## orthorhombic PaO(IO4) (space group P212121, #19)
DFT (r2SCAN) results
static εr: 45